Relaxed structures from a DFT study of interstitial H near the interface of ZrO2/SiO2 on Si(001)

They can include metastable forms and reference structures, such as a clean host or a free molecule. Learned potentials proposed many of the starting structures, and made any amorphous part.

A periodic cell (H5O130Si122Zr33, charge +1), relaxed in r2SCAN:
290
Lattice="10.8885 0 0 0 10.8885 0 1.0815 -0.3679 38.1182" pbc="T T T"
O 2.865 2.726 0.134
O 8.329 8.105 0.202
Si 4.043 3.851 0.298
Si 9.466 9.267 0.299
Si 1.604 1.73 0.426
Si 2.009 7.041 0.407
Si 4.107 9.377 0.433
Si 7.21 6.968 0.517
Si 7.52 1.797 0.59
Si 9.191 3.575 0.622
Si 2.834 0.046 1.627
Si 0.249 8.144 1.571
Si 8.487 0.018 1.741
Si 5.681 2.777 1.67
Si 3.04 5.455 1.741
Si 8.318 5.381 1.816
Si 5.64 8.191 1.761
Si 0.114 2.76 1.866
Si 4.278 1.373 2.994
Si 9.791 6.789 3.023
Si 1.54 9.53 3.022
Si 1.57 4.151 3.091
Si 7.039 9.568 3.071
Si 9.795 1.293 3.214
Si 6.935 4.099 3.179
Si 4.353 6.799 3.15
Si 5.635 0.024 4.407
Si 2.937 2.733 4.399
Si 2.922 8.185 4.409
Si 8.411 8.163 4.394
Si 8.359 2.703 4.462
Si 0.224 5.485 4.464
Si 0.265 10.834 4.517
Si 5.655 5.463 4.557
Si 1.615 1.368 5.815
Si 6.99 1.359 5.806
Si 4.26 4.077 5.826
Si 9.742 4.088 5.801
Si 1.577 6.842 5.807
Si 7.066 6.832 5.831
Si 4.293 9.539 5.79
Si 9.743 9.495 5.821
Si 8.37 -0.007 7.141
Si 2.959 0.014 7.188
Si 0.223 2.725 7.16
Si 5.645 2.726 7.166
Si 8.402 5.446 7.192
Si 2.919 5.467 7.161
Si 0.214 8.156 7.19
Si 5.67 8.187 7.166
Si 9.725 1.357 8.506
Si 1.571 4.111 8.523
Si 7.008 4.079 8.528
Si 4.302 6.805 8.522
Si 1.577 9.525 8.53
Si 7.035 9.543 8.535
Si 4.322 1.376 8.554
Si 9.753 6.805 8.568
Si 5.702 0.022 9.902
Si 11.064 -0.023 9.863
Si 8.356 2.703 9.885
Si 2.963 2.78 9.871
Si 5.656 5.442 9.894
Si 11.107 5.439 9.918
Si 2.958 8.175 9.889
Si 8.376 8.175 9.911
Si 1.568 1.378 11.112
Si 9.694 4.08 11.233
Si 4.36 9.533 11.231
Si 7.035 1.356 11.323
Si 4.326 4.1 11.309
Si 1.593 6.815 11.255
Si 6.998 6.811 11.257
Si 9.714 9.536 11.303
Si 2.974 0.082 12.44
Si 11.069 2.654 12.479
Si 2.973 5.507 12.644
Si 8.348 5.457 12.613
Si 11.117 8.171 12.616
Si 8.338 -0.039 12.736
Si 5.686 2.725 12.699
Si 5.687 8.178 12.665
Si 1.54 4.035 13.762
Si 1.675 9.603 13.788
Si 4.287 1.306 13.973
Si 9.79 1.325 13.979
Si 9.74 6.812 13.972
Si 7.024 4.118 14.074
Si 4.264 6.913 14.083
Si 7.006 9.481 14.191
Si 2.632 2.504 15.115
Si 10.949 5.185 15.117
Si 0.565 0.18 15.207
Si 8.742 2.976 15.244
Si 3.288 8.764 15.257
Si 5.099 10.394 15.284
Si 5.861 5.766 15.351
Si 8.242 7.847 15.492
O 1.577 1.38 15.675
O 9.859 4.09 15.747
O 7.067 6.764 15.83
H 0.849 5.817 16.201
O 3.074 3.308 16.465
O 8.195 2.22 16.594
O 11.201 10.237 16.612
H 5.372 -0.064 16.687
O 2.496 8.634 16.731
O 5.112 5.404 16.761
O 8.919 8.117 16.985
Si 1.292 9.35 17.565
Si 2.607 3.379 18.005
O 6.519 3.612 17.999
O 10.024 5.928 18.035
Si 7.889 2.756 18.082
O 1.09 3.996 18.136
Si 5.317 4.677 18.173
Si 9.786 7.523 18.22
O 11.238 8.241 18.291
O 2.666 1.904 18.649
O 9.265 3.481 18.604
O 3.843 4.202 18.696
Si 10.528 4.525 18.688
O 1.971 10.245 18.739
O 7.467 1.547 19.051
O 5.902 5.637 19.351
Si 2.068 0.739 19.568
O 9.014 7.775 19.665
O 0.575 1.234 19.991
O 6.636 10.104 20.011
Si 7.535 0.555 20.298
O 10.78 4.827 20.262
O 9.121 0.209 20.48
Si 6.402 5.23 20.834
O 2.943 0.535 20.917
Si 10.356 1.016 21.114
O 7.854 4.579 21.071
H 1.166 7.451 21.324
Si 9.22 8.019 21.255
Zr 6 8.84 21.358
O 5.36 4.151 21.5
O 6.405 6.69 21.573
O 10.525 8.837 21.595
O 7.093 1.18 21.718
O 3.304 5.701 21.685
Zr 9.73 4.468 21.839
O 4.12 8.214 21.786
O 10.014 2.413 21.928
O 9.331 6.61 22.118
O 7.912 8.653 22.077
O 2.918 3.101 22.198
Si 3.959 4.318 22.246
O 1.582 7.547 22.189
O 10.91 0.244 22.435
Si 3.14 7.118 22.405
O 5.293 10.316 22.647
Zr 3.197 1.002 22.814
O 11.325 4.81 23.182
Zr 11.514 9.302 23.298
O 2.532 9.884 23.341
Zr 7.605 6.646 23.398
Zr 6.593 0.848 23.618
O 4.915 1.966 23.686
O 1.597 1.775 23.757
O 3.878 4.591 23.891
O 6.485 5.024 23.912
O 8.875 4.861 23.992
O 3.35 7.204 24.047
Zr 10.414 1.545 24.065
O 8.413 1.993 24.082
O 5.879 7.637 24.096
Zr 1.872 3.802 24.197
Zr 4.435 9.213 24.253
O 11.488 7.807 24.721
Zr 10.431 5.989 24.823
O 10.661 10.581 24.845
O 8.753 7.459 24.862
O 6.244 10.137 24.969
O 3.715 0.28 25.141
Zr 7.522 3.62 25.135
Zr 5.049 5.93 25.084
O 11.005 3.093 25.317
O 1.405 5.453 25.535
O 6.603 1.667 25.648
Zr 4.555 2.192 25.84
O 2.721 2.999 25.953
O 5.595 4.008 26.031
Zr 2.134 7.278 26.149
O 3.718 8.72 26.131
O 6.722 6.259 26.419
O 3.76 6.012 26.614
O 8.602 9.768 26.609
O 9.814 5.999 26.706
Zr 6.8 -0.236 26.879
Zr 8.311 7.589 26.886
O 1.483 0.773 26.988
O 8.019 3.744 27.031
O 1.285 9.107 26.991
Zr 3.031 10.44 27.033
Zr 10.51 10.403 26.958
O 9.935 1.463 27.12
Zr 0.955 2.729 27.245
O 4.729 0.842 27.448
O 6.496 8.81 27.686
Zr 6.525 4.898 28.025
O 9.988 7.969 28.129
O 1.88 6.834 28.183
O 7.296 1.118 28.323
O 10.419 3.926 28.317
O 2.288 3.728 28.429
Zr 8.923 2.477 28.561
O 4.931 3.636 28.567
Zr 3.38 5.444 28.643
O 8.042 6.191 28.669
Zr 9.98 5.87 28.901
O 5.228 6.369 28.977
O 2.82 9.653 28.998
O 10.625 10.342 29.033
Zr 0.857 8.514 29.144
Zr 5.627 1.855 29.378
O 0.876 1.877 29.508
O 7.328 3.463 29.555
Zr 5.793 8.316 29.554
O 5.428 10.49 29.821
O 3.726 1.491 30.016
O 11.065 6.964 30.271
Zr 2.339 2.949 30.368
O 9.255 1.854 30.461
O 2.865 5.098 30.513
O 7.409 8.2 30.554
Zr 3.606 10.343 30.69
Zr 10.9 0.487 30.789
O 9.573 4.656 30.902
O 4.438 8.47 31.07
O 0.977 9.38 31.05
O 5.857 2.496 31.413
Zr 7.937 3.251 31.597
O 1.958 0.892 31.779
O 1.059 3.678 31.86
Si 10.588 4.512 32.146
Si 7.718 8.407 32.131
O 3.533 3.388 32.222
O 7.075 4.952 32.244
O 2.432 7.217 32.447
O 9.185 7.862 32.395
Zr 11.185 7.905 32.363
O 9.879 0.068 32.476
O 7.454 9.955 32.495
Si 4.846 2.599 32.697
Zr 2.539 5.182 32.671
O 7.817 1.702 32.817
O 11.238 5.834 32.794
O 3.19 9.847 32.876
O 6.518 7.59 32.951
Si 8.402 0.236 33.126
O 4.27 1.115 33.053
Si 2.751 0.493 33.172
O 4.742 5.94 33.166
Zr 4.084 7.972 33.195
O 9.758 3.613 33.252
Si 6.391 5.939 33.295
O 5.452 3.311 34.029
O 11.2 8.74 34.151
O 1.925 0.79 34.488
O 2.421 5.209 34.622
O 8.255 0.06 34.742
O 7.205 5.825 34.697
Si 9.986 3.443 34.92
O 3.404 7.61 35.027
O 11.513 2.887 35.246
O 8.789 2.508 35.427
O 9.254 7.472 35.43
O 3.489 2.546 35.495
O 9.649 4.918 35.475
Si 1.96 1.959 35.63
Si 5.118 2.798 35.567
Si 10.743 8.149 35.585
O 6.201 1.567 35.705
Si 8.493 6.059 35.677
Si 2.424 6.451 35.666
Si 7.814 1.243 35.759
O 11.808 6.983 35.928
O 5.445 3.806 36.804
O 10.806 9.231 36.815
O 1.873 1.266 37.088
O 2.855 5.877 37.116
O 7.868 5.991 37.17
O 8.168 0.787 37.253
H 5.835 9.577 37.336
H 10.748 3.622 37.403
O 4.107 7.871 38.068

A periodic cell (H5O130Si122Zr33, charge +1), relaxed in r2SCAN:
290
Lattice="10.8885 0 0 0 10.8885 0 1.0815 -0.3679 38.1182" pbc="T T T"
O 2.859 2.732 0.135
O 8.323 8.111 0.206
Si 4.036 3.858 0.299
Si 9.46 9.273 0.302
Si 1.598 1.737 0.429
Si 2.003 7.048 0.409
Si 4.102 9.382 0.433
Si 7.204 6.973 0.522
Si 7.515 1.803 0.589
Si 9.186 3.581 0.622
Si 2.83 0.053 1.627
Si 0.245 8.152 1.573
Si 8.482 0.025 1.743
Si 5.677 2.785 1.669
Si 3.035 5.462 1.743
Si 8.314 5.387 1.817
Si 5.635 8.199 1.763
Si 0.109 2.768 1.868
Si 4.274 1.38 2.993
Si 9.788 6.796 3.024
Si 1.537 9.537 3.022
Si 1.565 4.158 3.093
Si 7.034 9.575 3.072
Si 9.791 1.3 3.215
Si 6.932 4.105 3.179
Si 4.348 6.806 3.151
Si 5.632 0.032 4.408
Si 2.934 2.74 4.399
Si 2.919 8.193 4.409
Si 8.408 8.17 4.394
Si 8.355 2.711 4.463
Si 0.221 5.493 4.465
Si 0.263 10.842 4.517
Si 5.653 5.47 4.557
Si 1.613 1.376 5.815
Si 6.987 1.367 5.807
Si 4.258 4.084 5.826
Si 9.739 4.096 5.801
Si 1.575 6.85 5.808
Si 7.064 6.84 5.831
Si 4.29 9.546 5.79
Si 9.741 9.503 5.82
Si 8.369 0.002 7.14
Si 2.958 0.022 7.188
Si 0.221 2.733 7.159
Si 5.644 2.735 7.166
Si 2.918 5.476 7.16
Si 8.4 5.455 7.192
Si 0.213 8.165 7.191
Si 5.669 8.195 7.165
Si 9.724 1.365 8.505
Si 1.571 4.12 8.52
Si 7.007 4.087 8.528
Si 4.302 6.813 8.521
Si 1.577 9.534 8.531
Si 7.036 9.551 8.533
Si 4.322 1.384 8.554
Si 9.752 6.814 8.567
Si 5.703 0.03 9.899
Si 11.064 -0.013 9.863
Si 8.357 2.712 9.884
Si 2.962 2.789 9.869
Si 11.108 5.448 9.915
Si 5.657 5.451 9.893
Si 2.958 8.183 9.888
Si 8.377 8.185 9.91
Si 1.568 1.389 11.112
Si 9.697 4.089 11.229
Si 4.363 9.541 11.229
Si 7.037 1.362 11.321
Si 4.327 4.108 11.307
Si 1.593 6.824 11.253
Si 6.999 6.821 11.256
Si 9.713 9.546 11.304
Si 2.977 0.092 12.435
Si 11.07 2.666 12.48
Si 2.973 5.516 12.641
Si 8.355 5.467 12.607
Si 11.118 8.181 12.613
Si 8.339 -0.029 12.74
Si 5.688 2.732 12.694
Si 5.691 8.188 12.665
Si 1.542 4.047 13.764
Si 1.679 9.614 13.781
Si 4.29 1.313 13.97
Si 9.79 1.339 13.981
Si 9.743 6.823 13.97
Si 7.033 4.123 14.061
Si 4.265 6.92 14.079
Si 7.009 9.488 14.196
Si 2.636 2.512 15.11
Si 10.953 5.2 15.121
Si 0.568 0.191 15.2
Si 8.747 2.994 15.248
Si 5.868 5.767 15.332
Si 3.287 8.77 15.252
Si 5.099 10.4 15.284
Si 8.245 7.849 15.496
O 1.58 1.39 15.675
O 9.861 4.109 15.751
O 7.066 6.767 15.822
H 0.845 5.835 16.209
O 3.082 3.318 16.46
O 8.202 2.25 16.604
O 11.197 10.242 16.597
H 5.368 -0.056 16.687
O 5.128 5.375 16.738
O 2.489 8.632 16.72
O 8.919 8.101 16.992
Si 1.289 9.357 17.555
Si 2.618 3.39 17.998
O 6.52 3.599 18.045
Si 7.905 2.761 18.102
O 1.105 4.01 18.147
O 10.043 5.935 18.084
Si 5.327 4.682 18.164
Si 9.789 7.532 18.238
O 11.232 8.262 18.287
O 9.275 3.495 18.632
O 2.689 1.922 18.651
O 3.843 4.232 18.694
Si 10.548 4.529 18.72
O 1.982 10.266 18.707
O 7.509 1.527 19.047
O 5.913 5.67 19.32
Si 2.064 0.751 19.548
O 9.001 7.791 19.671
O 11.448 1.251 19.938
O 6.643 10.112 20.033
Si 7.536 0.566 20.321
O 10.831 4.798 20.303
O 9.117 0.242 20.567
Si 6.388 5.259 20.81
O 2.928 0.539 20.903
Si 10.403 1.024 21.122
O 7.812 4.556 21.075
H 2.141 5.485 21.244
Si 9.168 8.03 21.265
Zr 5.939 8.832 21.342
O 5.246 4.257 21.444
O 6.384 6.689 21.57
O 7.031 1.223 21.707
O 3.002 5.678 21.668
O 4.08 8.093 21.655
O 10.341 8.985 21.669
O 10.033 2.414 21.944
Zr 9.702 4.47 21.856
O 2.833 3.098 22.146
O 9.308 6.611 22.106
O 7.83 8.616 22.086
Si 3.888 4.272 22.242
O 1.459 7.63 22.206
O 11.099 0.298 22.405
Si 2.959 7.27 22.424
O 5.263 10.283 22.651
Zr 3.148 0.957 22.816
O 11.316 4.811 23.182
Zr 11.533 9.231 23.223
Zr 7.582 6.663 23.393
O 2.593 9.871 23.357
Zr 6.56 0.857 23.604
O 4.857 1.961 23.672
O 1.634 1.788 23.843
O 3.83 4.643 23.831
O 6.464 5.025 23.893
Zr 10.429 1.532 24.048
O 8.862 4.866 23.975
O 3.356 7.224 24.038
O 8.403 1.981 24.074
O 5.866 7.645 24.11
Zr 1.837 3.808 24.248
Zr 4.446 9.234 24.325
Zr 10.413 6.014 24.821
O 11.464 7.824 24.776
O 10.635 10.592 24.83
O 8.732 7.463 24.862
O 6.263 10.145 24.966
Zr 7.511 3.618 25.12
Zr 5.035 5.938 25.072
O 3.733 0.271 25.197
O 10.983 3.087 25.329
O 6.576 1.676 25.632
O 1.374 5.457 25.553
Zr 4.538 2.189 25.865
O 2.721 3.036 25.987
O 5.574 4.012 25.999
Zr 2.115 7.288 26.159
O 3.714 8.714 26.18
O 6.698 6.267 26.413
O 3.741 6.002 26.602
O 8.601 9.764 26.622
O 9.782 5.996 26.699
Zr 6.809 -0.229 26.881
Zr 8.299 7.589 26.886
Zr 10.512 10.412 26.931
O 1.485 0.782 26.992
O 7.994 3.742 27.021
O 1.282 9.119 27.017
O 9.93 1.464 27.14
Zr 3.024 10.441 27.078
Zr 0.937 2.731 27.266
O 4.728 0.854 27.478
O 6.48 8.826 27.689
Zr 6.506 4.903 28.012
O 9.974 7.952 28.137
O 1.871 6.841 28.191
O 7.287 1.125 28.321
O 10.398 3.933 28.32
O 2.262 3.737 28.449
O 4.916 3.633 28.539
Zr 8.905 2.485 28.564
Zr 3.363 5.448 28.643
O 8.018 6.192 28.666
Zr 9.958 5.876 28.908
O 5.211 6.374 28.972
O 2.805 9.659 29.034
O 10.61 10.341 29.026
Zr 0.833 8.519 29.155
Zr 5.614 1.862 29.375
O 0.861 1.879 29.509
O 7.305 3.469 29.554
Zr 5.781 8.317 29.557
O 5.427 10.498 29.836
O 3.715 1.499 30.022
O 11.05 6.96 30.279
Zr 2.323 2.951 30.378
O 9.236 1.86 30.462
O 2.873 5.096 30.52
O 7.393 8.195 30.56
Zr 3.614 10.356 30.711
Zr 10.879 0.485 30.784
O 9.55 4.663 30.907
O 4.436 8.474 31.08
O 0.934 9.382 31.061
O 5.835 2.511 31.414
Zr 7.915 3.256 31.598
O 1.94 0.893 31.782
O 1.039 3.688 31.857
Si 10.567 4.518 32.15
Si 7.698 8.409 32.138
O 3.505 3.384 32.241
O 7.06 4.957 32.252
O 2.416 7.22 32.449
O 9.165 7.863 32.406
Zr 11.163 7.907 32.371
O 9.857 0.077 32.475
O 7.435 9.958 32.495
Si 4.827 2.6 32.7
Zr 2.519 5.186 32.674
O 7.792 1.705 32.816
O 11.218 5.836 32.804
O 3.17 9.848 32.883
O 4.255 1.11 33.045
O 6.5 7.594 32.961
Si 8.382 0.242 33.125
Si 2.731 0.494 33.175
O 4.726 5.941 33.174
Zr 4.068 7.972 33.2
O 9.741 3.614 33.254
Si 6.375 5.943 33.303
O 5.439 3.308 34.032
O 11.185 8.746 34.158
O 1.911 0.794 34.494
O 2.405 5.214 34.626
O 8.237 0.065 34.742
O 7.19 5.829 34.704
Si 9.972 3.446 34.922
O 3.388 7.615 35.032
O 11.499 2.891 35.249
O 8.774 2.511 35.429
O 9.24 7.477 35.436
O 3.477 2.549 35.498
O 9.635 4.921 35.477
Si 1.946 1.965 35.634
Si 5.105 2.801 35.571
Si 10.729 8.154 35.591
O 6.187 1.57 35.713
Si 8.481 6.063 35.682
Si 2.409 6.455 35.67
Si 7.8 1.246 35.762
O 11.794 6.986 35.935
O 5.434 3.813 36.804
O 10.796 9.238 36.819
O 1.863 1.272 37.092
O 2.844 5.881 37.12
O 7.859 5.995 37.176
O 8.16 0.79 37.254
H 5.831 9.581 37.335
H 10.745 3.629 37.404
O 4.103 7.875 38.068

A periodic cell (H5O130Si122Zr33, charge +1), relaxed in r2SCAN:
290
Lattice="10.8885 0 0 0 10.8885 0 1.0815 -0.3679 38.1182" pbc="T T T"
O 2.845 2.744 0.129
O 8.309 8.124 0.197
Si 4.025 3.867 0.294
Si 9.447 9.283 0.296
Si 1.586 1.746 0.424
Si 1.989 7.058 0.407
Si 4.087 9.394 0.428
Si 7.19 6.986 0.515
Si 7.502 1.813 0.59
Si 9.171 3.591 0.619
Si 2.815 0.063 1.623
Si 0.23 8.161 1.568
Si 8.469 0.034 1.739
Si 5.662 2.794 1.667
Si 3.022 5.472 1.738
Si 8.298 5.398 1.812
Si 5.62 8.209 1.757
Si 0.094 2.777 1.861
Si 4.258 1.391 2.99
Si 9.771 6.807 3.019
Si 1.52 9.548 3.018
Si 1.549 4.169 3.087
Si 4.333 6.817 3.146
Si 7.018 9.586 3.067
Si 9.775 1.312 3.211
Si 6.915 4.118 3.174
Si 5.615 0.042 4.402
Si 2.916 2.751 4.394
Si 2.901 8.204 4.404
Si 8.389 8.181 4.389
Si 0.245 -0.036 4.513
Si 8.338 2.722 4.457
Si 0.203 5.503 4.459
Si 5.635 5.481 4.553
Si 1.594 1.387 5.81
Si 6.968 1.379 5.801
Si 4.238 4.096 5.82
Si 9.72 4.107 5.795
Si 1.556 6.861 5.802
Si 7.045 6.851 5.826
Si 9.721 9.514 5.815
Si 4.271 9.558 5.784
Si 8.348 0.013 7.134
Si 2.938 0.033 7.182
Si 5.623 2.745 7.159
Si 11.089 2.744 7.154
Si 2.897 5.487 7.155
Si 8.38 5.465 7.186
Si 5.648 8.206 7.159
Si 11.08 8.175 7.184
Si 4.3 1.396 8.548
Si 9.702 1.377 8.499
Si 1.548 4.131 8.514
Si 6.985 4.098 8.521
Si 4.279 6.825 8.515
Si 1.555 9.545 8.523
Si 7.013 9.564 8.527
Si 9.73 6.825 8.561
Si 5.679 0.041 9.894
Si 11.042 -0.003 9.856
Si 8.333 2.722 9.876
Si 2.938 2.8 9.863
Si 5.633 5.462 9.886
Si 11.085 5.459 9.909
Si 2.935 8.196 9.882
Si 8.354 8.197 9.902
Si 1.544 1.399 11.107
Si 9.671 4.099 11.221
Si 1.57 6.837 11.246
Si 6.974 6.835 11.246
Si 4.336 9.554 11.224
Si 7.012 1.375 11.314
Si 4.301 4.121 11.299
Si 9.691 9.556 11.296
Si 2.95 0.104 12.434
Si 11.042 2.674 12.472
Si 2.948 5.529 12.635
Si 8.327 5.48 12.595
Si 11.094 8.192 12.608
Si 8.315 -0.018 12.73
Si 5.661 2.744 12.685
Si 5.663 8.199 12.656
Si 1.512 4.06 13.751
Si 1.651 9.625 13.781
Si 4.264 1.331 13.966
Si 9.763 1.347 13.975
Si 7.002 4.141 14.048
Si 9.715 6.832 13.96
Si 4.238 6.934 14.075
Si 6.981 9.5 14.182
Si 2.606 2.532 15.102
Si 10.92 5.205 15.11
Si 0.542 0.203 15.201
Si 8.708 3.003 15.23
Si 5.839 5.78 15.331
Si 3.265 8.788 15.25
Si 5.077 10.417 15.275
Si 8.216 7.862 15.479
O 1.553 1.406 15.66
O 9.827 4.112 15.737
O 7.039 6.781 15.818
H 0.815 5.835 16.199
O 3.034 3.34 16.454
O 8.131 2.26 16.574
O 11.186 10.268 16.609
H 5.351 -0.043 16.678
O 5.098 5.391 16.737
O 2.478 8.66 16.724
O 8.897 8.128 16.968
Si 1.274 9.374 17.562
Si 2.568 3.402 17.995
Si 7.851 2.768 18.076
O 6.47 3.61 18.05
O 1.052 4.012 18.139
O 10.001 5.95 18.052
Si 5.274 4.691 18.163
Si 9.765 7.548 18.211
O 11.211 8.269 18.269
O 2.644 1.925 18.632
O 9.225 3.5 18.583
O 3.797 4.232 18.685
Si 10.491 4.538 18.69
O 1.96 10.267 18.735
O 7.48 1.531 19.029
O 5.835 5.679 19.332
Si 2.049 0.764 19.559
O 8.972 7.816 19.64
O 11.438 1.258 19.967
O 6.623 10.133 20.044
Si 7.521 0.587 20.315
O 10.712 4.795 20.278
O 9.103 0.254 20.551
Si 6.323 5.252 20.81
O 2.924 0.583 20.914
O 7.772 4.557 20.997
Si 10.382 1.027 21.137
Si 9.174 8.032 21.232
Zr 5.95 8.841 21.351
O 5.298 4.169 21.488
O 6.351 6.687 21.575
O 10.401 8.921 21.629
O 7.052 1.257 21.707
Zr 9.582 4.451 21.796
O 3.265 5.752 21.759
O 4.09 8.252 21.92
O 10.042 2.43 21.966
O 9.262 6.601 22.058
O 7.848 8.635 22.074
O 2.866 3.148 22.253
Si 3.921 4.362 22.27
O 1.498 7.532 22.322
O 11.02 0.273 22.429
H 0.918 5.791 22.549
Si 3.028 7.179 22.474
O 5.3 10.337 22.647
Zr 3.177 0.996 22.824
O 11.407 5.028 23.038
Zr 11.54 9.203 23.232
Zr 7.596 6.692 23.397
O 2.545 9.919 23.366
Zr 6.587 0.866 23.605
O 4.901 1.975 23.688
O 1.618 1.79 23.837
O 3.899 4.598 23.923
O 8.941 4.839 23.945
O 6.53 5.049 23.933
Zr 10.435 1.524 24.061
O 8.424 1.988 24.083
O 3.37 7.212 24.137
O 5.894 7.655 24.119
Zr 4.431 9.218 24.246
Zr 1.918 3.791 24.253
O 11.439 7.808 24.805
O 10.643 10.578 24.835
Zr 10.397 5.993 24.921
O 8.738 7.436 24.899
O 6.25 10.156 24.967
Zr 7.541 3.617 25.14
Zr 5.059 5.951 25.101
O 3.723 0.31 25.164
O 10.988 3.207 25.244
O 1.408 5.468 25.535
O 6.606 1.686 25.642
Zr 4.575 2.199 25.843
O 2.732 3.041 25.965
O 5.612 4.018 26.032
Zr 2.15 7.312 26.139
O 3.729 8.759 26.158
O 6.706 6.283 26.456
O 3.768 6.017 26.629
O 8.603 9.775 26.63
O 9.777 5.98 26.764
Zr 6.797 -0.234 26.874
Zr 8.286 7.61 26.933
Zr 10.517 10.437 26.923
O 1.479 0.823 26.968
O 8.021 3.758 27.034
O 1.284 9.143 27.001
Zr 3.025 10.471 27.041
O 9.939 1.511 27.072
Zr 0.935 2.771 27.244
O 4.738 0.862 27.457
O 6.497 8.818 27.698
Zr 6.511 4.906 28.032
O 1.895 6.873 28.186
O 9.971 7.956 28.159
O 7.297 1.126 28.314
O 10.406 3.938 28.334
O 2.27 3.748 28.427
Zr 8.915 2.476 28.558
O 4.922 3.643 28.566
Zr 3.366 5.47 28.647
O 8.011 6.207 28.704
Zr 9.949 5.876 28.955
O 5.214 6.379 28.998
O 2.802 9.689 29.011
O 10.608 10.364 29.015
Zr 0.841 8.531 29.14
Zr 5.62 1.863 29.374
O 0.862 1.892 29.496
O 7.324 3.468 29.552
Zr 5.781 8.324 29.566
O 5.424 10.505 29.825
O 3.718 1.51 30.013
O 11.072 6.97 30.283
Zr 2.324 2.962 30.367
O 9.245 1.868 30.461
O 2.848 5.103 30.517
O 7.399 8.219 30.561
Zr 3.602 10.366 30.695
Zr 10.886 0.497 30.779
O 9.56 4.675 30.915
O 0.945 9.394 31.047
O 4.428 8.487 31.075
O 5.846 2.508 31.412
Zr 7.922 3.258 31.599
O 1.945 0.904 31.771
O 1.043 3.685 31.862
Si 7.708 8.416 32.139
O 3.517 3.395 32.224
Si 10.577 4.522 32.158
O 7.06 4.961 32.242
O 2.42 7.228 32.447
O 9.174 7.865 32.396
Zr 11.174 7.917 32.364
O 9.867 0.083 32.471
O 7.445 9.963 32.506
Si 4.832 2.606 32.694
Zr 2.528 5.192 32.672
O 7.803 1.711 32.817
O 11.228 5.843 32.804
O 3.166 9.857 32.877
O 4.255 1.12 33.043
O 6.505 7.6 32.953
Si 8.394 0.248 33.129
Si 2.732 0.504 33.168
O 4.727 5.951 33.165
Zr 4.069 7.984 33.199
O 9.741 3.623 33.257
Si 6.376 5.948 33.294
O 5.438 3.318 34.026
O 11.184 8.756 34.151
O 1.905 0.807 34.482
O 2.41 5.22 34.624
O 8.25 0.076 34.745
O 7.191 5.834 34.695
Si 9.97 3.457 34.926
O 3.389 7.622 35.029
O 11.497 2.902 35.248
O 8.77 2.524 35.432
O 9.237 7.487 35.428
O 3.475 2.555 35.49
O 9.634 4.933 35.477
Si 1.943 1.973 35.628
Si 5.103 2.808 35.565
Si 10.726 8.163 35.584
O 6.186 1.577 35.703
Si 8.477 6.073 35.677
Si 2.407 6.463 35.666
Si 7.799 1.256 35.761
O 11.791 6.996 35.924
O 5.428 3.818 36.8
O 10.79 9.246 36.813
O 1.857 1.277 37.084
O 2.835 5.89 37.117
O 7.849 6.008 37.167
O 8.15 0.799 37.254
H 5.814 9.593 37.33
H 10.727 3.638 37.4
O 4.086 7.888 38.064
